Simulation summary

Task: estimate the GLLB-SC result for Pb2ZnS2Se (Cmc2_1) ((001)-plane biaxial strain: -1%).
Answer: computed minimum direct band gap 2.549 eV

Q: What does DFT (PBEsol) give for BaSc2Te4O12 (P-1)?
A: The computed minimum direct band gap is 3.397 eV.

Task: estimate the HSE06@PBE result for Ta3N5 (Cmcm) (+3% uniaxial strain along [100], other dimensions held).
Answer: computed minimum direct band gap 2.576 eV

Task: estimate the r2SCAN+D3(BJ) result for C36H30O6 (P-1) (remark: doubtful: the cell isn't fully relaxed).
Answer: computed minimum direct band gap 1.291 eV